First-principles data

Formula & Symmetry & System & Theory & Result \\
\hline
Hf3Te2 & I4/mmm & Rh substituting for Hf (10-fold site), 1 in 15 & rVV10 & substitution energy 0.13 eV \\
Bi$_{2}$Ge$_{2}$O$_{7}$ & C2/m & - & DFT-PBEsol & theoretical widest gap near the Fermi level 1.924 eV; theoretical gap between filled and empty levels 1.924 eV \\